First-principles data

monoclinic rubidium potassium thallium oxide RbKTl2O2 [Cm] by DFT (r2SCAN) (remark: without LO-TO splitting) => maximum zone-center phonon frequency (no LO-TO splitting) 371 cm^-1
monoclinic ordered GeSe0.8S0.2 [C2/m], electrons as charge carriers by HSE06+SOC => S at carrier concentration 1e+18 cm⁻³ and T = 900 K 48 μV/K, S at carrier concentration 1e+19 cm⁻³ and T = 900 K -90 μV/K, S at carrier concentration 1e+20 cm⁻³ and T = 900 K -210 μV/K, S at carrier concentration 1e+21 cm⁻³ and T = 900 K -104 μV/K
NaZn4As3 [R-3m], electrons by r2SCAN+SOC (remark: The undoped crystal's own electrons and holes change the coefficient by 10 μV/K or more up to 10¹⁹ per cm³ at 600 K and up to 10¹⁹ at 900 K, and the second set's often at heavier doping and lower temperature too. Those values hang on the gap, and on giving electrons and holes the same relaxation time. r2SCAN usually makes a gap too narrow. HSE06 gives these bands a gap of 0.66 eV) => S at carrier concentration 1e+18 cm⁻³ and T = 600 K -258 μV/K, S at carrier concentration 1e+19 cm⁻³ and T = 600 K -377 μV/K, S at carrier concentration 1e+20 cm⁻³ and T = 600 K -218 μV/K, S at carrier concentration 1e+21 cm⁻³ and T = 600 K -63 μV/K
colquiriite-type CaCrF6Li, calculated at 300 K by r2SCAN+U => heat-carrier mean free path (median) 18 nm, median phonon group velocity (heat-carrying modes) 3.0 km s⁻¹, median lifetime of the phonons responsible for heat conduction 5.2 ps
monoclinic OSbSe [C2], calculated at 300 K by r2SCAN+rVV10 => upper cut-off frequency enclosing 50% of the integrated spectral thermal conductivity κ(ω) for 100 nm grains 46 cm^-1, upper cut-off frequency enclosing 90% of the integrated spectral thermal conductivity κ(ω) for 100 nm grains 225 cm^-1
cubic perovskite EuH3Li by DFT (r2SCAN) => magnetization M 1.40 Bohr magnetons per atom
orthorhombic silver zinc fluoride AgZn2F5 [Cmcm], holes by HSE06+SOC => S at carrier concentration 1e+18 cm⁻³ and T = 900 K 825 μV/K, S at carrier concentration 1e+19 cm⁻³ and T = 900 K 626 μV/K, S at carrier concentration 1e+20 cm⁻³ and T = 900 K 428 μV/K, S at carrier concentration 1e+21 cm⁻³ and T = 900 K 226 μV/K
monoclinic AgB4FO6 [C2] by DFT (r2SCAN) (remark: signs depend on the cell's orientation) => piezoelectric coefficient e34 -0.01 C/m², piezoelectric coefficient e36 0.09 C/m²
BiCuSe2 [Pnma] by r2SCAN+rVV10 => avg. on-site spring constant k of Bi 96 N/m, avg. on-site spring constant k of Cu 63 N/m, avg. on-site spring constant k of Se 107 N/m
Ba2SrAl2As4 [C2/m], electrons by HSE06+SOC => S at carrier concentration 1e+18 cm⁻³ and T = 300 K -394 μV/K, S at carrier concentration 1e+19 cm⁻³ and T = 300 K -206 μV/K, S at carrier concentration 1e+20 cm⁻³ and T = 300 K -70 μV/K
orthorhombic F6Ga2Si [Pnnm] by DFT (r2SCAN) => vibrational Helmholtz free energy at 50 K 54 meV per atom, vibrational Helmholtz free energy at 100 K 50 meV per atom, vibrational Helmholtz free energy at 200 K 33 meV per atom, vibrational Helmholtz free energy at 298 K 7 meV per atom, vibrational Helmholtz free energy at 600 K -108 meV per atom, vibrational Helmholtz free energy at 1000 K -318 meV per atom
orthorhombic Cs3S4Sb [Pnma] by r2SCAN+rVV10 => specific heat capacity at constant volume c_V (T = 298 K) 0.290 J/g·K